{"compound": "Sn2ScSbS5", "space_group": "R3m", "method": "rVV10", "volume [Å³/atom]": 25.3}
{"compound": "Cd4Zn2Se5Te", "space_group": "P3m1", "system": "external pressure of 1 GPa", "method": "HISS+SOC", "calculated E_g^dir [eV]": 0.780}
{"compound": "SbInSe2", "space_group": "R3m", "system": "in the AlInSe2 lattice", "method": "DFT (r2SCAN)", "calculated energy band gap [eV]": 0.00}
{"compound": "ordered CuIn0.5Ga0.5O2", "space_group": "P2/m", "method": "PET-OMAD-S (machine-learned potential)", "volume [Å³/atom]": 12.2}